At the DFT-r2SCAN level, interstitial oxygen in amorphous indium gallium zinc oxide (In:Ga:Zn = 2:1:1) (charge 0, as a peroxide ion, with O bonded to Ga at 2.09 Å, In at 2.29 Å, and O bonded to In at 2.18 Å, In at 2.19 Å) (remark: a learned potential made the glass) shows an internuclear separation of the bonded O–O pair of 1.494 Å, a largest harmonic vibrational wavenumber with only the defect atoms free to move of 847 cm^-1 and a mean Bader charge on those oxygen atoms of -0.72 e. According to detailed balance with unit sticking on r²SCAN+rVV10//rev-vdW-DF2, adsorbed C2H6 on Rh(211) (remark: the same calculation in rev-vdW-DF2 missed its lab check on binding energies; the slab's lower magnetic state isn't used) has a log10 k_des (s⁻¹) at 200 °C of 8.8, a log10 k_des (s⁻¹) at 300 °C of 9.7 and a log10 k_des (s⁻¹) at 400 °C of 10.4. According to transition-state theory on r²SCAN+rVV10, ethanol adsorbed on OH-covered Cu2O(100) (5.6 bridging OH per nm²), a model for native Cu oxide (A = 1.43 nm², P = 10 Pa) (remark: not checked against measurements) has a log10(θ) at adsorption-desorption equilibrium for the intact molecule, 250 °C, reactions ignored of -5.6. At the PBEsol on r²SCAN geometries level, Sc_Al at the (112) APB in cubic NiAl (nickel monoaluminide) (Pm-3m, #221) (one half-crystal displaced by 1/2[11-1] relative to the other) (remark: not checked against measurements) shows a ΔE_seg (site adjacent to the fault plane, nearest position, negative = segregation favored) of -0.264 eV.